Calculated properties

* methylated amorphous SiO2 (a model of SiOCH), with 2.8 Si-CH3 and 1.4 OH per nm², reaction [C2H3O2]* + Ru(dmbd)(CO)3 → [C2H3O2]Ru(dmbd)(CO)2* + CO (Ru(dmbd)(CO)3 = tricarbonyl(2,3-dimethylbutadiene)ruthenium) at a full inhibitor layer of acetic acid (bound by AcOH + OH* → C2H3O2* + H2O; 0.7 per nm²), 1.45 nm² cell, gas at 10 Pa: transition-state theory on rev-vdW-DF2//r2SCAN+rVV10 (remark: not checked against measurements; from a constrained structure, not a true saddle; one patch of a glass that a learned potential made; the slab may have a lower form; with estimated vibrations) log10[k(250 °C)/s⁻¹] for the adsorbed precursor state reacting -5.6